Task: estimate the DFT (PBEsol) result for Ba-122 (barium iron arsenide).
Answer: density of states within about 0.2 eV of the Fermi level 0.618 states/eV per atom

Q: What does DFT-LDA give for Ge1 Si1 Ta1 Ti1 in Pmmm ((001)-plane biaxial strain: +1.5%)?
A: The density of states within about 0.2 eV of the Fermi level is 0.487 states/eV per atom.

Task: estimate the DFT (PBEsol) result for Ag1 Ga1 Se1 Te1 in P4mm.
Answer: density of states within about 0.2 eV of the Fermi level 0.543 states/eV per atom and mean Fermi velocity 5.569 10⁵ m/s

Task: estimate the DFT (PBE) result for Al2 Pt1 Ta1 in I4/mmm.
Answer: density of states within about 0.2 eV of the Fermi level 0.589 states/eV per atom and mean Fermi velocity 3.446 10⁵ m/s